Calculated properties

## Co at the Σ11 (113)[1-10] symmetric tilt grain boundary in fcc Cu, boundary loaded with 1.18 solute atoms per nm²
RPBE results
remark: the same calculation in r2SCAN missed its lab check; the solute's site lies off the boundary plane
minimum segregation energy over all sites, relative to the most stable bulk Cu site (negative if bound): 0.01 eV